DFT results

r2SCAN meta-GGA gives trigonal BaMnRhO6 [P312] an elastic stiffness C11 of 200 GPa, an elastic stiffness C12 of 101 GPa, an elastic stiffness C13 of 61.1 GPa, an elastic stiffness C33 of 119 GPa, an elastic stiffness C44 of 35.3 GPa and an elastic stiffness C15 of -16.1 GPa.
r2SCAN meta-GGA predicts that SrCu4Al8 [I4/mmm] has an elastic stiffness C11 of 195 GPa, an elastic stiffness C12 of 55.1 GPa, an elastic stiffness C13 of 48.3 GPa, an elastic stiffness C33 of 208 GPa, an elastic stiffness C44 of 71.3 GPa and an elastic stiffness C66 of 71.8 GPa.
r2SCAN+U gives tetragonal Ba2YTi3O8 [P4/mmm] an elastic stiffness C11 of 313 GPa, an elastic stiffness C12 of 162 GPa, an elastic stiffness C13 of 58.9 GPa, an elastic stiffness C33 of 175 GPa, an elastic stiffness C44 of 58.2 GPa and an elastic stiffness C66 of 109 GPa.
r2SCAN meta-GGA gives Hf2CoIn [C2/m] an elastic stiffness C46 of -15.2 GPa.
r2SCAN+rVV10 gives monoclinic Ba2InSbO [P21/m] an elastic stiffness C11 of 59.1 GPa, an elastic stiffness C12 of 18.4 GPa, an elastic stiffness C13 of 19.9 GPa, an elastic stiffness C22 of 76.2 GPa, an elastic stiffness C23 of 35.7 GPa and an elastic stiffness C33 of 51.5 GPa.
r2SCAN+U predicts that Pb2Ni(PO4)2 [P21/c] has an elastic stiffness C44 of 37.0 GPa, an elastic stiffness C55 of 28.1 GPa, an elastic stiffness C66 of 34.1 GPa, an elastic stiffness C15 of 9.1 GPa, an elastic stiffness C25 of 9.4 GPa and an elastic stiffness C35 of -0.1 GPa.
r2SCAN meta-GGA gives orthorhombic Y3RuIn [Fmmm] an elastic stiffness C44 of 25.9 GPa, an elastic stiffness C55 of 22.0 GPa and an elastic stiffness C66 of 4.9 GPa.
r2SCAN meta-GGA gives tetragonal Hf4MnFe3 [P4/mmm] an elastic stiffness C11 of 240 GPa, an elastic stiffness C12 of 58.9 GPa, an elastic stiffness C13 of 69.2 GPa, an elastic stiffness C33 of 242 GPa, an elastic stiffness C44 of 63.8 GPa and an elastic stiffness C66 of 69.0 GPa.
r2SCAN meta-GGA predicts that cubic PdSbSe [P213] has an elastic stiffness C11 of 150 GPa, an elastic stiffness C12 of 62.1 GPa and an elastic stiffness C44 of 30.4 GPa.
r2SCAN+rVV10 predicts that triclinic PdC10N2H10Cl2 [P-1] has an elastic stiffness C11 of 20.5 GPa, an elastic stiffness C12 of 13.8 GPa, an elastic stiffness C13 of 11.0 GPa, an elastic stiffness C22 of 19.4 GPa, an elastic stiffness C23 of 8.0 GPa and an elastic stiffness C33 of 24.6 GPa.
r2SCAN meta-GGA predicts that tetragonal La2Au4ZnAl3 [P-4m2] has an elastic stiffness C11 of 152 GPa, an elastic stiffness C12 of 59.1 GPa, an elastic stiffness C13 of 86.5 GPa, an elastic stiffness C33 of 138 GPa, an elastic stiffness C44 of 39.5 GPa and an elastic stiffness C66 of 21.2 GPa.
r2SCAN meta-GGA gives monoclinic Sc6S5 [C2/m] an elastic stiffness C11 of 161 GPa, an elastic stiffness C12 of 55.8 GPa, an elastic stiffness C13 of 70.1 GPa, an elastic stiffness C22 of 163 GPa, an elastic stiffness C23 of 68.2 GPa and an elastic stiffness C33 of 149 GPa.
r2SCAN meta-GGA predicts that Ni2RhP [Cmcm] has an elastic stiffness C44 of 57.3 GPa, an elastic stiffness C55 of 97.5 GPa and an elastic stiffness C66 of 103 GPa.
r2SCAN meta-GGA predicts that monoclinic Sc4Co2In5 [P2/m] has an elastic stiffness C46 of 1.9 GPa.
r2SCAN meta-GGA gives orthorhombic WCoNi [Imm2] an elastic stiffness C11 of 308 GPa, an elastic stiffness C12 of 298 GPa, an elastic stiffness C13 of 172 GPa, an elastic stiffness C22 of 313 GPa, an elastic stiffness C23 of 194 GPa and an elastic stiffness C33 of 457 GPa.
r2SCAN meta-GGA gives orthorhombic Ba2SrBiO5 [Cmc21] an elastic stiffness C11 of 127 GPa, an elastic stiffness C12 of 65.6 GPa, an elastic stiffness C13 of 46.5 GPa, an elastic stiffness C22 of 140 GPa, an elastic stiffness C23 of 56.4 GPa and an elastic stiffness C33 of 73.9 GPa.
r2SCAN+rVV10 predicts that tetragonal SnBi [P4/nmm] (remark: elastically unstable) has an elastic stiffness C11 of 56.6 GPa, an elastic stiffness C12 of 61.5 GPa, an elastic stiffness C13 of 23.0 GPa, an elastic stiffness C33 of 32.6 GPa, an elastic stiffness C44 of 20.6 GPa and an elastic stiffness C66 of 20.0 GPa.
r2SCAN+rVV10 gives monoclinic Ba6BiTe2I3 [C2/m] an elastic stiffness C44 of 24.5 GPa, an elastic stiffness C55 of 24.3 GPa, an elastic stiffness C66 of 16.8 GPa, an elastic stiffness C15 of -11.8 GPa, an elastic stiffness C25 of 11.9 GPa and an elastic stiffness C35 of 0.2 GPa.
r2SCAN meta-GGA gives orthorhombic BaTm2O4 [Pnma] an elastic stiffness C11 of 215 GPa, an elastic stiffness C12 of 74.4 GPa, an elastic stiffness C13 of 89.5 GPa, an elastic stiffness C22 of 284 GPa, an elastic stiffness C23 of 91.2 GPa and an elastic stiffness C33 of 222 GPa.
r2SCAN+U predicts that K2MnCl2F2 [I4/mmm] has an elastic stiffness C11 of 70.8 GPa, an elastic stiffness C12 of 35.3 GPa, an elastic stiffness C13 of 13.2 GPa, an elastic stiffness C33 of 48.9 GPa, an elastic stiffness C44 of 10.9 GPa and an elastic stiffness C66 of 34.2 GPa.
r2SCAN meta-GGA gives MgTa2N3 [P63/mcm] an elastic stiffness C11 of 600 GPa, an elastic stiffness C12 of 158 GPa, an elastic stiffness C13 of 136 GPa, an elastic stiffness C33 of 598 GPa and an elastic stiffness C44 of 212 GPa.
r2SCAN meta-GGA gives monoclinic SrCuIrO6 [C2] an elastic stiffness C11 of 164 GPa, an elastic stiffness C12 of 76.8 GPa, an elastic stiffness C13 of 60.9 GPa, an elastic stiffness C22 of 177 GPa, an elastic stiffness C23 of 54.6 GPa and an elastic stiffness C33 of 99.2 GPa.
r2SCAN meta-GGA predicts that orthorhombic ZrNiPt [Cmcm] has an elastic stiffness C11 of 289 GPa, an elastic stiffness C12 of 185 GPa, an elastic stiffness C13 of 131 GPa, an elastic stiffness C22 of 230 GPa, an elastic stiffness C23 of 133 GPa and an elastic stiffness C33 of 370 GPa.
r2SCAN+U predicts that triclinic Ag7CoF12 [P-1] has an elastic stiffness C24 of -7.2 GPa, an elastic stiffness C25 of 0.7 GPa, an elastic stiffness C26 of 21.9 GPa, an elastic stiffness C34 of -3.5 GPa, an elastic stiffness C35 of -2.4 GPa and an elastic stiffness C36 of 11.7 GPa.
r2SCAN+U+rVV10 gives triclinic BaCrSn2F8 [P-1] an elastic stiffness C44 of 19.7 GPa, an elastic stiffness C55 of 18.9 GPa, an elastic stiffness C66 of 20.3 GPa, an elastic stiffness C14 of -3.6 GPa, an elastic stiffness C15 of 4.7 GPa and an elastic stiffness C16 of -3.8 GPa.
r2SCAN meta-GGA predicts that orthorhombic Ti2Rh3Ir3 [Pmmm] has an elastic stiffness C44 of 211 GPa, an elastic stiffness C55 of 211 GPa and an elastic stiffness C66 of 215 GPa.
r2SCAN meta-GGA gives cubic ordered NiGa0.5Al0.5 [Fm-3m] an elastic stiffness C11 of 214 GPa, an elastic stiffness C12 of 161 GPa and an elastic stiffness C44 of 121 GPa.
r2SCAN meta-GGA predicts that CaGa2S4 [Cccm] has an elastic stiffness C11 of 138 GPa, an elastic stiffness C12 of 20.6 GPa, an elastic stiffness C13 of 21.0 GPa, an elastic stiffness C22 of 70.5 GPa, an elastic stiffness C23 of 19.9 GPa and an elastic stiffness C33 of 76.1 GPa.
r2SCAN meta-GGA gives monoclinic La3MgC [C2/m] an elastic stiffness C44 of 26.4 GPa, an elastic stiffness C55 of 18.9 GPa, an elastic stiffness C66 of 17.4 GPa, an elastic stiffness C15 of -4.9 GPa, an elastic stiffness C25 of -6.0 GPa and an elastic stiffness C35 of 7.4 GPa.
r2SCAN meta-GGA predicts that orthorhombic YScS3 [Pnma] has an elastic stiffness C44 of 22.2 GPa, an elastic stiffness C55 of 49.7 GPa and an elastic stiffness C66 of 48.0 GPa.
r2SCAN+rVV10 gives triclinic C15H12N2OS [P-1] an elastic stiffness C11 of 25.6 GPa, an elastic stiffness C12 of 12.9 GPa, an elastic stiffness C13 of 7.5 GPa, an elastic stiffness C22 of 15.4 GPa, an elastic stiffness C23 of 9.3 GPa and an elastic stiffness C33 of 15.4 GPa.
r2SCAN+rVV10 predicts that SrCuScTeSe2 [Cmcm] (remark: elastically unstable) has an elastic stiffness C44 of -16.7 GPa, an elastic stiffness C55 of 31.1 GPa and an elastic stiffness C66 of 39.9 GPa.